Task: estimate the DFT-PBE result for the V_N⁰ defect (site 1 of 2) in β-silicon nitride in P63/m (periodic cell with 28 atoms) (remark: doubtful).
Answer: M_tot per cell 0.499 μ_B and largest atomic spin magnetic moment 0.074 μ_B

Task: estimate the DFT-PBE result for H substituting for O (site 2 of 4) in YTaO4 in P21 (1 in 16).
Answer: M_tot per cell 1 μ_B and largest atomic spin magnetic moment 0.177 μ_B

Task: estimate the WC result for the V_Bi⁰ defect (3-fold site) in Bi2FeLaO6 in R3 (periodic cell with 30 atoms).
Answer: M_tot per cell 10 μ_B and largest atomic spin magnetic moment 3.944 μ_B

Task: estimate the PBE+D4 result for the N_O defect in silica in I41/amd (dopant: N, 12.5%).
Answer: M_tot per cell 1 μ_B and largest atomic spin magnetic moment 0.904 μ_B

Task: estimate the PBE+D3(BJ) result for a neutral Se-on-Ga antisite (site 2 of 2) in In2Ga2S3Se in P3m1 (32-atom cell) (remark: doubtful).
Answer: M_tot per cell 0.990 μ_B and largest atomic spin magnetic moment 0.283 μ_B

Q: What does DFT-PBE give for the Hf_Ce defect in CeCuP2Zn in P3m1 (dopant: Hf, 16.7%) (remark: doubtful: the moment doesn't fit the electron count, so bands are partly filled on this k-mesh)?
A: The M_tot per cell is 4.877 μ_B and the largest atomic spin magnetic moment is 0.863 μ_B.

Task: estimate the DFT-PBEsol result for N substituting for O (site 2 of 3) in GeSi3O8 in C2/m (6.25% N).
Answer: M_tot per cell 0.999 μ_B and largest atomic spin magnetic moment 0.539 μ_B

Q: What does PBEsol+U give for the Al_Si defect (site 2 of 2) in HfO8Si2Zr in I-4m2 (1/6 substitution) (remark: doubtful)?
A: The M_tot per cell is 0.480 μ_B and the largest atomic spin magnetic moment is 0.058 μ_B.

Task: estimate the DFT (r2SCAN) result for the Pb_In defect in zinc-blende indium phosphide (1/27 substitution) (remark: doubtful).
Answer: M_tot per cell 0.447 μ_B and largest atomic spin magnetic moment 0.044 μ_B

Q: What does DFT-PBEsol give for N substituting for O (site 2 of 4) in HfZrO4 in Pc (6.25% N)?
A: The M_tot per cell is 0.999 μ_B and the largest atomic spin magnetic moment is 0.423 μ_B.

Q: What does rVV10 give for a neutral Si vacancy (site 2 of 5) in GeSi5N8 in Pm (28-atom cell)?
A: The M_tot per cell is 3.999 μ_B and the largest atomic spin magnetic moment is 0.653 μ_B.

Q: What does DFT-PBE give for the Sb_Ge defect in AgF6GeK in F-43m (1/4 substitution)?
A: The M_tot per cell is 0.983 μ_B and the largest atomic spin magnetic moment is 0.200 μ_B.

Q: What does DFT-PBEsol give for a neutral Br vacancy in MgSn2Br6 in P-31m (27-atom cell)?
A: The M_tot per cell is 0.998 μ_B and the largest atomic spin magnetic moment is 0.192 μ_B.

Task: estimate the DFT (LDA) result for the Sb_Si defect in As4Be2GeSi in I-4 (1/5 substitution) (remark: doubtful).
Answer: M_tot per cell 0.000 μ_B and largest atomic spin magnetic moment 0.000 μ_B

Q: What does DFT (r2SCAN) give for the Cu_i⁰ defect in Ca3I3P in I4132 (periodic cell with 28 atoms) (remark: doubtful)?
A: The M_tot per cell is 0.300 μ_B and the largest atomic spin magnetic moment is 0.013 μ_B.

Task: estimate the vdW-DF-cx result for the Cd_In defect in indium monotelluride in P63/mmc (doped at 1 in 16, biaxially strained by -1.2% in the (0001) plane) (remark: doubtful: the moment doesn't fit the electron count, so bands are partly filled on this k-mesh).
Answer: M_tot per cell 0.556 μ_B and largest atomic spin magnetic moment 0.022 μ_B

Q: What does rSCAN give for the Al_Cr defect in a sheet of CrGeTe3 (1/6 substitution)?
A: The M_tot per cell is 15 μ_B and the largest atomic spin magnetic moment is 3.239 μ_B.

Q: What does PBE+D3(BJ) give for the Si_Sb defect (site 3 of 3) in BiSb3Te6 in Cm (1/9 substitution) (remark: doubtful)?
A: The M_tot per cell is 0.477 μ_B and the largest atomic spin magnetic moment is 0.035 μ_B.

Task: estimate the mBJ result for the I_Se defect in ruthenium diselenide in Pnnm (dopant: I, 6.25%) (remark: doubtful: the moment doesn't fit the electron count, so bands are partly filled on this k-mesh).
Answer: M_tot per cell 0.853 μ_B and largest atomic spin magnetic moment 0.288 μ_B

Task: estimate the DFT (r2SCAN) result for the F_O defect (site 4 of 4) in CuGaO8W2 in P2 (1/16 substitution).
Answer: M_tot per cell 1 μ_B and largest atomic spin magnetic moment 0.346 μ_B

Q: What does DFT-PBE give for the H_i⁰ defect in GeSi11 in Pmm2 (periodic cell with 24 atoms) (remark: doubtful)?
A: The M_tot per cell is 0.295 μ_B and the largest atomic spin magnetic moment is 0.033 μ_B.

Q: What does DFT-PBEsol give for a neutral native vanadium interstitial in tetragonal scheelite BVO (periodic cell with 24 atoms)?
A: The M_tot per cell is 1 μ_B and the largest atomic spin magnetic moment is 0.912 μ_B.

Task: estimate the DFT-PBE result for a neutral V-on-Ga antisite in GaVC2 in R3m (28-atom cell).
Answer: M_tot per cell 0.004 μ_B and largest atomic spin magnetic moment 0.001 μ_B

Task: estimate the DFT-PBEsol result for the Mn_Si defect in ordered Ge0.8Si0.2 in I-4m2 (1/6 substitution).
Answer: M_tot per cell 3 μ_B and largest atomic spin magnetic moment 3.043 μ_B